Compound & Symmetry & Theory & Result & lab value \\
\hline
orthorhombic yttrium orthoferrite & Pnma & r²SCAN+U & mass density 5.67 g/cc; energy above the lowest-energy combination of other phases -12 meV/atom & density = 5.667 g/cm³ (perovskite, from unit-cell volume) \\
LiCrS2 & Fd-3m & r²SCAN+rVV10 & mass density 3.28 g/cc; energy above the lowest-energy combination of other phases 16 meV/atom; cohesive energy 4.17 eV per atom & LiCrS2 (ordered NiAs type, P-3m1): density = 3.26 g/cm³ (X-ray density, X-ray diffraction) \\
Ti2Sb & P63/mmc & PBEsol & mass density 6.84 g/cc; DOS at the Fermi level 1.50 per eV per atom & - \\
CsZnSb2 & P4/nmm & r²SCAN+rVV10 & mass density 5.43 g/cc; energy above the lowest-energy combination of other phases 40 meV/atom; cohesive energy 2.35 eV per atom; DOS at the Fermi level 0.30 per eV per atom & - \\
MgTe & F-43m & PBE & mass density 3.66 g/cc; energy above the lowest-energy combination of other phases 1 meV/atom; cohesive energy 2.84 eV per atom & MgTe (phase not stated): cohesive energy = 2.86 eV per atom (heats of formation); MgTe (wurtzite, P63mc): density = 3.85 g/cm³ \\
AuReO4 & I41/a & r2SCAN & mass density 8.78 g/cc; energy above the lowest-energy combination of other phases 145 meV/atom; cohesive energy 4.83 eV per atom & - \\
Ba2IrH5 & I4mm & PBE & mass density 5.92 g/cc; energy above the lowest-energy combination of other phases -44 meV/atom; cohesive energy 3.36 eV per atom & - \\
KCoFeF7 & Imma & r²SCAN+U & mass density 3.12 g/cc; energy above the lowest-energy combination of other phases 61 meV/atom & - \\